First-principles data

RPBE run on Hf diffusion along the coincidence interface of Rh(111) with O-terminated α-quartz SiO2(0001), matched at 13:4 surface cells, rotated by 13.9°, SiO2 strained by -1.5% and -1.5% (remark: the same calculation in r2SCAN missed its lab check; an idealized interface; metastable, as the host can rebuild around the defect) finished: ΔE for moving the solute from its most stable bulk Rh site to the segregation site (negative = downhill) = -2.40 eV
PBEsol run on Ni in fcc Rh (at the Σ3 (111)[1-10] coherent twin STGB), solute coverage 1.33 atoms/nm² (remark: the same calculation in r2SCAN missed its lab check) finished: minimum segregation energy over all sites, relative to the most stable bulk Rh site (negative if bound) = -0.03 eV
PBEsol run on lateral F diffusion within the coincidence-lattice interface of Rh(111) on Ti-terminated TiN(111), commensurate 16:13 interface supercell, rotated 13.9°, TiN strained -0.4%/-0.4% (remark: the same calculation in r2SCAN missed its lab check; an idealized interface) finished: ΔE for moving the solute from its most stable bulk Rh site to the segregation site (negative = downhill) = -2.32 eV